Calculated properties

| crystal | symmetry | case | theory | remark | result |
|---|---|---|---|---|---|
| O vacancy filled by one H in amorphous In-Ga-Sn oxide, In:Ga:Sn atomic ratio 1:1:1 | - | - | DFT-r2SCAN | a learned potential made the glass; not checked against measurements | site-to-site standard deviation of the H incorporation energy into the vacancy from H2 gas, per H, q = 0 (empty) and q = +1 (filled), E_F at the CBM 0.44 eV; site-to-site standard deviation of the H incorporation energy into the vacancy from H2 gas, per H, q = +2 (empty) and q = +1 (filled), E_F at the CBM 0.33 eV |
| ZnTe (F-43m) with In on 1.56% of the Zn sites (2.8×10²⁰ cm⁻³) | - | periodic array of neutral dopants, at the undoped r2SCAN+rVV10 lattice, no spin-orbit coupling | LAK on r²SCAN geometries | not checked against measurements | theoretical band gap E_g of the undoped host 2.135 eV |
| gaseous IrH(PF3) | - | name: hydrido(trifluorophosphine)iridium | G0W0@ωB97X-D3(BJ)//ωB97X-D3(BJ) | not checked against measurements | BE of occupied level 13 (levels counted from the highest, degeneracies grouped) 38.1 eV; BE of occupied level 14 (levels counted from the highest, degeneracies grouped) 39.6 eV |
| monoclinic HfO2 | No. 14 | Fe interstitial, net spin 2 μB at charge 0 and 1 μB at charge -1 | HISS | such values missed their lab check | lattice relaxation energy in charge state 0, starting from the relaxed structure of charge state -1 0.84 eV; dimensionless Huang–Rhys coupling constant S for the defect relaxing in charge state 0 from its charge -1 geometry 29; effective phonon energy at charge 0, 0/-1 configuration coordinate 22 meV; lattice relaxation energy in charge state -1, starting from the relaxed structure of charge state 0 0.91 eV; dimensionless Huang–Rhys coupling constant S for the defect relaxing in charge state -1 from its charge 0 geometry 27; effective phonon energy at charge -1, 0/-1 configuration coordinate 26 meV |
| N2H4* → NH2NH* + H* on acac-precovered Ir(211) (1.6 acac/nm²) | - | 1.82 nm² cell, acac: acetylacetonate | r²SCAN+rVV10//rev-vdW-DF2 | the same calculation in rev-vdW-DF2 missed its lab check on clean surfaces' barriers; the layer has a lower arrangement that the search missed; the layer rearranges into a lower form than its reference; the search may have missed a lower arrangement of the layer; the clean surface's cell may differ in width | transition-state energy relative to that on the clean surface, both referenced to the gas phase 0.10 eV |
| polar orthorhombic (Pca21) HfO2 with Y on 6.25% of the cation sites and V on 6.25% of the cation sites | - | stress-free, one quasi-random Hf28Y2V2O64 cell | DFT-PBEsol | - | average clamped static dielectric constant 27.2; static dielectric constant for E ∥ a (long axis), clamped cell 27.2; static dielectric constant along b at fixed strain 27.2; static dielectric constant parallel to the polarization axis c at constant strain 27.2 |
| H-saturated Si(100)-2×1 (two H per dimer, one on each Si) | - | band of the bend of CH bonded to two C (mixed with the skeletal bend at C bonded to two C and Si; the 8th highest in wavenumber of 9 such; one mode per cell) at the reacting site after the step Si-H* + SiPh(OMe)3 → Si-SiPh(OMe)2* + MeOH, 1.2 nm² cell | DFT-PBEsol | the product may have lower forms | harmonic vibrational wavenumber ν̃ 728 cm⁻¹ |
| Al3Ti | No. 139 | freestanding 0.91 nm thick membrane with (112) surface orientation, made, D022 structure, 4 atomic layers | PBEsol on rescaled r²SCAN geometries | not checked against measurements | formation energy per atom relative to the parent bulk crystal at 0 K 0.355 eV/atom; (E − E_bulk)/A at 0 K (A the nominal surface area) 1.67 J/m2 |
| diamond-cubic Ge | Fd-3m | Hg on Ge's site, at the measured lattice, charge 0, spin 1, about C3v symmetry, nucleus: Ge with 4 Ge at 2.44 to 2.45 Å, 6.24 Å from the atom with the most spin, mean of 3 alike | r²SCAN on HSE06 geometries | the ground state is unsure; probably depends on the cell's size; sensitive to the k-mesh | spin-up minus spin-down electron count in the atom's Voronoi cell 0.021 electrons |
| surface step CH2OH* → CH2* + OH* on Al-terminated ZrAl3(110) with the D0₂₃ structure | - | - | optB88-vdW//rev-vdW-DF2 | the same calculation in rev-vdW-DF2 missed its lab check | forward activation barrier from the adsorbed reactant 0.68 eV |
| gaseous SbFCl | - | name: chlorofluoroantimony | binary-encounter-Bethe (BEB) theory on Hartree-Fock orbitals with an ωB97M-V threshold | this method missed its lab check | maximum total electron-impact ionization cross section 7.90 Å² |
| α-quartz SiO2 | - | pair made of Ga at the Si position and a Cu interstitial, charge -1, spin 1/2, about C1 symmetry, nucleus: O with 2 Si at 1.61 to 1.69 Å, 2.77 Å from the atom with the most spin | r²SCAN on HSE06 geometries | this charge is never the stable one | eQV_zz/h at the ¹⁷O nucleus -4.56 MHz; spin-up minus spin-down electron count in the atom's Voronoi cell 0.115 electrons |
| amorphous InGaZnO4 of low density (5.24 g/cm³) | - | In atom (neighbours O at 2.07, 2.11, 2.12, 2.15 and 2.17 Å; nearest metal In at 3.24 Å; 4.57 Å from the defect) at an O vacancy holding one H (charge 0; as H on metal; the missing O was bonded to 2 In, 1 Ga and 1 Zn; nearest metals Zn at 1.7 Å, Ga at 1.9 Å, In at 2.3 Å, In at 2.6 Å and In at 3.9 Å) | HSE06 on r²SCAN geometries | not checked against measurements; a learned potential made the glass; this method's Ga and In couplings were 30 to 70% too small in two measured radicals; the isotropic part lacks core polarization; this form is never the stable one in HSE06 | ¹¹⁵In hyperfine tensor average (A_xx + A_yy + A_zz)/3 79.0 MHz; smallest-magnitude eigenvalue of the In-115 hyperfine matrix 77.0 MHz; intermediate-magnitude principal value of the ¹¹⁵In hyperfine tensor 77.0 MHz; largest-magnitude principal value of the ¹¹⁵In hyperfine tensor 83.0 MHz |
| Ni2Si | No. 62 | Sn impurity, rich limits set by the pure elements or spontaneous vacancies, ignoring other compounds | PBEsol on r²SCAN geometries | not checked against measurements; this route is in doubt | Ni-rich equilibrium activation enthalpy of interstitial diffusion, with its most stable site as the zero of energy 7.12 eV; Si-rich equilibrium activation enthalpy of interstitial diffusion, with its most stable site as the zero of energy 5.25 eV |
| GeSe2 in the amorphous state | - | one He atom, at one cell's lowest site, centred 3.69 Å from the nearest atom of the undisturbed glass, closest contact He to Se 3.70 Å, at rest | r²SCAN+rVV10 | a learned potential made the glass | Bader charge on He -0.01 e; displacement of the most displaced atom of the amorphous host 0.02 Å; strain energy E_strain of the host glass 0.00 eV |
| wurtzite Al0.67Sc0.33N(0001) capacitor with short-circuited Mo(110) electrodes | - | 8 cation planes thick, ordered alloy with zigzag chains of the rarer cation, bcc Mo strained to fit the film, abrupt single-domain model, with Nb in place of the metal of the electrode's first plane at its top interface, polarized away from the top interface | TASK on r²SCAN+rVV10 geometries | the same calculation in HSE06 missed its lab check | Φ_n (P pointing away from the interface) 0.95 eV; Φ_n (P pointing toward the interface) 1.81 eV; Schottky barrier for holes Φ_Bp (P away from the contact) 3.06 eV; Schottky barrier for holes Φ_Bp (P toward the contact) 2.20 eV |